First-principles data

r²SCAN-D4/SMD//B3LYP-D4 predicts that the aqueous cleavage of the Si-Si bond of Si(OSiH3)3-SiH3 (a cluster model of silicon under its native oxide) by water (3 further explicit waters, in pure water, associative path) (remark: this method missed its lab check) has a Gibbs free energy of intermediate 3 (bond cleaved, new group on the central atom) relative to the separated reactants at 25 °C of 71.5 kJ/mol and a G_rel of the product complex (25 °C, reference: infinitely separated reactants) of -91.9 kJ/mol.
r²SCAN predicts that interstitial F at the metastable form of the coincidence interface of Al-terminated θ-CuAl2(001) with Ta-terminated WC-type TaN(0001) (most stable interstitial site, one solute atom per 1.08 nm², matched at 3:15 surface cells, rotated by 15°, TaN strained by 0.1% and -3.7%) (remark: not checked against measurements; an idealized interface, with no sites tried inside the TaN; the clean interface may be only metastable) has a segregation energy from the CuAl2 lattice interior, interstitial reference site (negative = stable segregation) of -0.84 eV.
B2GP-PLYP-D3(BJ)//ωB97X-D3(BJ) gives the gas-phase dissociative electron attachment e⁻ + CH → C + H⁻ (remark: not checked against measurements) a thermochemical threshold Eth(0 K) of 2.85 eV.
RPBE gives a 6-atom ruthenium nucleus on the clean RuAl(110) surface (unreacted with the surface) (remark: the same calculation in r2SCAN+rVV10 missed its lab check; a larger cell may hold a lower, longer shape) an energy of the heaped or upright form less the flat-lying form of 0.70 eV.
r²SCAN gives a Ge dangling bond (backed by two Ge and one O) near the interface of Al2O3 on Ge(001) (0.3 Å into the Ge from interface 2, the lower (001) face of Ge against Al2O3, total charge 0, reaction: Ge• + H2 → Ge-H + H) (remark: one path at one site in one model; the released atom ends up bonded, not free; an end point may not be fully relaxed; the path dips below its start; not checked against measurements) a reaction energy ΔEr (EFS − EIS) of 0.28 eV.
rev-vdW-DF2//r²SCAN+rVV10 predicts that the reaction SiH2Cl* → SiH2* + Cl* (decomposition of an adsorbed fragment; the group's Cl moves to a surface Si atom that is three or more bonds from its site, and its Si atom bonds to a surface Si atom that is two bonds from its site) at the two atoms of one dimer (Si-SiH2Cl and Si-Cl) on otherwise clean Si(001)-2×1 with one C atom in the nearest like top site not bonded to the site (2.36 nm² cell) (remark: not checked against measurements) has a reaction energy to the product, at the best site found of -0.72 eV.
optB88-vdW//r²SCAN+rVV10 gives the reaction HfCl4 → HfCl3* + Cl* at a full inhibitor layer of 2,2,6,6-tetramethyl-3,5-heptanedione (enol) (bound by Hthd → C11H19O2* + ½ H2; 1.9 per nm²), less one molecule per cell, on bare Ru(0001) surface (1.57 nm² cell) (remark: not checked against measurements) a ΔE‡ relative to the separated reactants of -2.50 eV, a reaction barrier from the adsorbed state of 0.11 eV, a transition-state energy difference between the inhibited and uninhibited surfaces (inhibited − uninhibited, each at its best site) of -0.26 eV and a ΔE_rxn (separated reactants → adsorbed products) of -2.61 eV.
rev-vdW-DF2 gives CH3C(CH)NCCH adsorbed on CoSi(100) exposing both Co and Si atoms an adsorbate net charge from Bader charge analysis of -1.55 e, an adsorption-induced work function change at a coverage of one adsorbate per 1.17 nm² of -0.49 eV and a highest harmonic vibrational frequency of the adsorbate of 3049 1/cm.